## film of V3Si(111) [Pm-3n] on Mg(0001) [P6_3/mmc]
r2SCAN+rVV10 results
work of separation: 2.28 J/m²
shortest distance across: 2.74 Å
contact potential: 0.0406 eV

## GeTe(100) [Fm-3m]/MoTe2(0001) [P6_3/mmc] heterojunction
r2SCAN+rVV10 with HSE06 band edges results
valence offset (film less substrate): 0.774 eV
conduction offset (film less substrate): -0.153 eV

## monolayer MoS2 on AuIn2(111)
r2SCAN+rVV10 results
unrelaxed work of separation: 0.475 J/m²
spacing: 2.73 Å
work function of the contact: 4.21 eV
change of vacuum level on adding the sheet: 0.446 eV

## film of Ti(0001) [P6_3/mmc] on Te2O5(001) [P2_1]
r2SCAN+rVV10 results
remark: this method failed a lab check: work of separation
work of separation: 8.24 J/m²

## InPO4(011) [Cmcm]/MgSe(100) [Fm-3m] heterojunction
r2SCAN+rVV10 with HSE06 band edges results
valence offset (film less substrate): -2.21 eV
conduction offset (film less substrate): -0.214 eV

## amorphous Si0.9P0.1O2.05 on GaN
r²SCAN results
remark: a learned potential made the glass
insulator density: 2.26 g/cm³
insulator's optical permittivity: 2.15

## Na2S(111) [Fm-3m]/Si(110) [Fd-3m] heterojunction, fit 4
r2SCAN+rVV10 with HSE06 band edges results
valence offset (film less substrate): -0.306 eV
conduction offset (film less substrate): 2.16 eV

## Pm-3m TaIr3(110) on Ia-3 Dy2O3(110)
r2SCAN+rVV10 results
shortest distance across: 1.93 Å
interface dipole: 2.18 eV

## Pd(111)–scheelite-structured CaMoO4(001) interface
r2SCAN+rVV10 results
remark: this method failed a lab check: a work of adhesion's change between two substrates
work of separation: 0.830 J/m²
work of adhesion (at most twice the metal's surface energy): 0.829 J/m²
contact angle: 124 degrees

## film of LaSeF(10-12) [P6_3/mmc] on YSF(0001) [P6_3/mmc], fit 4
r2SCAN+rVV10 results
work of separation: 1.32 J/m²
shortest distance across: 2.30 Å
interface dipole: -1.28 eV

## Nb2GaC(0001) [P6_3/mmc] contact to Sc2Si2O7(110) [C2/m]
r2SCAN+rVV10 with HSE06 band edges results
remark: this method failed a lab check: a barrier's change between two metals on one substrate
electron barrier: 1.10 eV
hole barrier: 5.29 eV

## BaY gate electrode on SiO2
r²SCAN results
remark: a learned potential made the glass
effective work function: 2.73 eV
work function of the parted electrode: 2.27 eV

## film of TiAl(101) [P4/mmm] on ThS2(001) [Pnma], fit 2
r2SCAN+rVV10 results
remark: this method failed a lab check: work of separation
work of separation: 1.71 J/m²

## CdBr2 on GaS
r2SCAN+rVV10 with HSE06 band edges results
electron barrier from the lower sheet into the upper: -0.00845 eV

## InAs0.625P0.375/InP on InP(001)
HSE06 + spin-orbit coupling results
electron barrier from the first layer into the second: 0.294 eV
hole barrier from the first layer into the second: 0.394 eV
calculated first layer's gap: 0.697 eV
calculated second layer's gap: 1.38 eV

## film of TbZn(110) [Pm-3m] on Ra(100) [Im-3m], fit 2
r2SCAN+rVV10 results
work of separation: 1.08 J/m²
shortest distance across: 3.20 Å
contact potential: 1.41 eV

## Pbcn Rh2S3(100) on I4/mmm Ba2ZnN2(001)
r2SCAN+rVV10 results
work of separation: 1.12 J/m²
shortest distance across: 3.09 Å
interface dipole: 3.60 eV

## Pt(111) [Fm-3m] contact to SnSe2(0001) [P-3m1]
r2SCAN+rVV10 with HSE06 band edges results
remark: this method failed a lab check: a barrier's change between two metals on one substrate
electron barrier: 0.149 eV
hole barrier: 1.12 eV

## film of YPt2(111) [Fd-3m] on Cu(111) [Fm-3m], fit 4
r2SCAN+rVV10 results
work of separation: 3.08 J/m²
shortest distance across: 2.46 Å
contact potential: 0.0467 eV

## film of PtSi(101) [Pnma] on CdZnTe2(100) [P-4m2] [zincblende (110)]
r2SCAN+rVV10 results
remark: this method failed a lab check: work of separation
work of separation: 1.20 J/m²

## film of Na(110) [Im-3m] on NbPd3(101) [I4/mmm], fit 2
r2SCAN+rVV10 results
work of separation: 1.83 J/m²
shortest distance across: 2.77 Å
contact potential: -1.68 eV

## C(111) [Fd-3m]/CuBS2(103) [I-42d] heterojunction
r2SCAN+rVV10 with HSE06 band edges results
valence offset (film less substrate): -0.599 eV
conduction offset (film less substrate): 1.97 eV

## bilayer with SnO on top of MoSeTe
r2SCAN+rVV10 with HSE06 band edges results
electron barrier from the lower sheet into the upper: 1.25 eV

## P4mm BaTiO3(100) on I-42d ZnSiAs2(100), fit 3
r2SCAN+rVV10 results
shortest distance across: 1.87 Å

## Immm RbO(001) on P42/nmc ZrO2(100), fit 2
r2SCAN+rVV10 results
work of separation: 0.249 J/m²
shortest distance across: 2.94 Å
interface dipole: -0.817 eV

## film of TiS2(0001) [P-3m1] on CdTe(111)B [F-43m]
r2SCAN+rVV10 results
work of separation: 0.325 J/m²
shortest distance across: 2.61 Å
interface dipole: 0.669 eV

## film of Pm(0001) [P6_3/mmc] on AuSn4(001) [Ccce]
r2SCAN+rVV10 results
work of separation: 2.25 J/m²
shortest distance across: 2.94 Å
contact potential: -0.988 eV

## LiGeS2 in No. 2
r²SCAN results
volume: 21 Å³/atom

## YbSi2(10-11) [P6/mmm] contact to InS(100) [Pnnm]
r2SCAN+rVV10 with HSE06 band edges results
remark: this method failed a lab check: a barrier's change between two metals on one substrate
electron barrier: -0.118 eV
hole barrier: 2.01 eV

## film of TaC(100) [Fm-3m] on InGaSb2(001) [P-4m2] [zincblende (100)]
r2SCAN+rVV10 results
remark: this method failed a lab check: work of separation
work of separation: 1.16 J/m²

## film of YSi(111) [Cmcm] on BN(0001) [P6_3/mmc], fit 2
r2SCAN+rVV10 results
shortest distance across: 3.31 Å
interface dipole: 0.696 eV

## bilayer with ZrSe3 on top of Cu2WS4
r2SCAN+rVV10 with HSE06 band edges results
electron barrier from the lower sheet into the upper: -0.737 eV